crystal & space group & case & method & remark & result \\
\hline
calcium pyrotantalate & C2/m & W on the Ta site & HSE06 & - & transition level above valence band (+1/0) 4.09 eV; transition level below conduction band (+1/0) 2.16 eV; transition level above valence band (0/-1) 5.33 eV; transition level below conduction band (0/-1) 0.92 eV; transition level above valence band (-1/-2) 5.76 eV; transition level below conduction band (-1/-2) 0.49 eV \\
N3 Sc1 W1 & P2$_1$/m & Sc vacancy & r²SCAN with HSE06 band edges & - & transition level above valence band (+3/+2) 1.28 eV; transition level below conduction band (+3/+2) 1.30 eV \\
Cu3 S8 Ta2 Tl3 & C2 & N on the S site, Wyckoff position 4c at (0.17, 1.0, 0.93) & DD-RSH-CAM & further charges may be stable & transition level above valence band (0/-1) 1.28 eV; transition level below conduction band (0/-1) 1.82 eV \\
ZnC$_6$H$_2$O$_4$N$_2$·2H$_2$O & P$\bar{1}$ & S on the O site, 2i Wyckoff site with reduced coordinates (0.34, 0.63, 0.32) & HSE06 & - & transition level above valence band (+1/0) 0.78 eV; transition level below conduction band (+1/0) 2.82 eV \\
ferroelectric orthorhombic hafnia & - & defect pair of the O vacancy and Sr on the Hf site & PBE0 & the host may rearrange around Sr_Hf–v_O(+2) & transition level above valence band (+2/0) 1.06 eV \\
Al1 Ge1 P1 Sr2 & P2$_1$/m & interstitial H & HSE06 & - & transition level above valence band (+1/-1) 0.33 eV; transition level below conduction band (+1/-1) 0.36 eV \\
As4 Cd1 Ge2 Mg1 & I$\bar{4}$ & In on the Cd site & r²SCAN+rVV10 with HSE06 band edges & - & transition level above valence band (+1/0) 1.10 eV; transition level below conduction band (+1/0) 0.01 eV \\
magnesium telluride & F$\bar{4}$3m & Sb on the Te site & DD-RSH-CAM & - & transition level above valence band (+3/+1) 0.35 eV; transition level below conduction band (+3/+1) 3.68 eV; transition level above valence band (+1/0) 1.07 eV; transition level below conduction band (+1/0) 2.96 eV; transition level above valence band (0/-1) 1.39 eV; transition level below conduction band (0/-1) 2.64 eV \\